Calculated properties

TbPtGe<sub>2</sub> (space group Immm) / r2SCAN / field gradient Vzz (Pt) 6.74 ×10²¹ V/m² / field gradient's asymmetry (Pt) 0.90
Ag<sub>2</sub>W<sub>2</sub>O<sub>7</sub> (space group P-1), chromium-on-tungsten substitution, Wyckoff 2i, x = 0.23, y = 0.25, z = 0.72, at equilibrium with the decomposition phases / r2SCAN with HSE06 band edges / formation energy with Fermi level in mid gap 0.97 eV
P6<sub>3</sub>mc InN(0001)A/Pnma Cd<sub>2</sub>GeAs<sub>4</sub>(100) interface / r2SCAN+rVV10 with HSE06 band edges / valence offset (film less substrate) -1.04 eV / conduction offset (film less substrate) -1.09 eV
Ni<sub>2</sub>IrGe (space group P4/mmm) / r2SCAN / field gradient Vzz (Ir) -23.9 ×10²¹ V/m² / field gradient's asymmetry (Ir) 0.00
NaH<sub>6</sub>TeO<sub>6</sub>F (space group R3) / r2SCAN+rVV10 / rms displacement along one axis at 298 K (Na) 0.126 Å / rms displacement along one axis at 298 K (H) 0.155 Å / rms displacement along one axis at 298 K (Te) 0.085 Å / rms displacement along one axis at 298 K (O) 0.114 Å / rms displacement along one axis at 298 K (F) 0.121 Å
KAuSe2 (space group P4/mbm), holes / HSE06 + spin-orbit coupling / highest power factor over relaxation time (with a coefficient of at least 100 microvolt per K, 300 K) 8.1 ×10¹⁰ W/(m K² s)
Ba<sub>2</sub>NiAuAs<sub>2</sub> (space group P-6m2) / r2SCAN+rVV10 / quadrupole coupling size (Au) 600 MHz / highest NQR line (Au) 300 MHz
La<sub>2</sub>Fe<sub>7</sub> (space group R-3m) / r2SCAN + spin-orbit coupling / magnetic anisotropy constant -2.12 MJ/m³ / magnetic anisotropy energy -0.28 meV per magnetic atom